Simulation summary

Formula; Symmetry; System; Method; Remark; Result
LiNbO3-type LiTaO3; -; magnesium dopant on a lithium site; r²SCAN with HSE06 band edges; "a further charge may be stable; this method missed its lab check"; "most positive stable charge state 1 e; lowest stable defect charge state 0.00 e"
monoclinic ZrO2; P2_1/c; interstitial iron atom; DD-RSH-CAM; "a lower state may be missing; a further charge may be stable; this method missed its lab check"; "most positive stable charge state 4 e; lowest stable defect charge state -2 e"
rutile TiO2; -; chlorine dopant on an oxygen site; DD-RSH-CAM; "a further charge may be stable; this method missed its lab check"; "most positive stable charge state 1 e; lowest stable defect charge state 0.00 e"
Dy2O3; Ia-3; arsenic dopant on a dysprosium site, at the 8a Wyckoff position with 6 O nearest neighbours, average distance 2.28 Å; r²SCAN with HSE06 band edges; -; "most positive stable charge state 2 e; lowest stable defect charge state -2 e"
beta-Ga2O3; -; potassium dopant on a gallium site, 4i Wyckoff site, 6 O neighbours, mean distance 2.00 Å; DD-RSH-CAM; a further charge may be stable; most positive stable charge state 0.00 e
quartz (SiO2); P3_221; hydrogen dopant on an oxygen site; DD-RSH-CAM; this method missed its lab check; "most positive stable charge state 1 e; lowest stable defect charge state -1 e"
zinc-blende GaAs; -; zinc dopant on a gallium site; DD-RSH-CAM; this method missed its lab check; "most positive stable charge state 0.00 e; lowest stable defect charge state -1 e"
zinc-blende InAs; F-43m; titanium dopant on an indium site; DD-RSH-CAM; this method missed its lab check; "most positive stable charge state 1 e; lowest stable defect charge state 0.00 e"